Within r2SCAN meta-GGA, UNTe (space group P4/nmm) is found to have a compression modulus of 40 GPa.